First-principles data

At the transition-state theory on rev-vdW-DF2//r2SCAN+rVV10 level, the reaction [C5H7O2]* + Ru(EtCp)(NC4H4) → EtCp* + [C5H7O2]Ru(NC4H4)* (Ru(EtCp)(NC4H4) = (ethylcyclopentadienyl)(pyrrolyl)ruthenium) at a full inhibitor layer of acetylacetone (enol) (bound by Hacac → C5H7O2* + ½ H2; 3.4 per nm²) on clean TiN(100) surface (1.78 nm² cell, gas at 10 Pa) (remark: not checked against measurements; from a constrained structure, not a true saddle; its electronic state is in doubt; the final products' energy is unknown; with estimated vibrations) shows a log10 of the net rate per site in s⁻¹ at 150 °C, ignoring competing reactions of -78.8, a log10 of the net rate per site in s⁻¹ at 250 °C, ignoring competing reactions of -63.9 and a log10 of the net rate per site in s⁻¹ at 350 °C, ignoring competing reactions of -53.8.
At the transition-state theory on r2SCAN+rVV10 level, the reaction Ru(dmpd)* + H2 → RuH(dmpd)* + H* (with that H on an atom that held the fragment) on amorphous MoO3 with 4.1 OH per nm² (a model of molybdenum's native oxide), carrying the product of O-H* + Ru(dmpd)2 → O-Ru(dmpd)* + Hdmpd (1.46 nm² cell, gas at 10 Pa) (remark: not checked against measurements; from a constrained structure, not a true saddle; one patch of a glass that a learned potential made; the precursor's own reaction is doubtful; the product can fall back, so it assumes a further step that takes 1 s; with estimated vibrations) shows a log10 of the net rate per site in s⁻¹ at 150 °C, ignoring competing reactions of -8.5, a log10 of the net rate per site in s⁻¹ at 250 °C, ignoring competing reactions of -7.3, a log10 of the net rate per site in s⁻¹ at 350 °C, ignoring competing reactions of -7.9 and a log10 of the net rate per site in s⁻¹ at 450 °C, ignoring competing reactions of -8.3.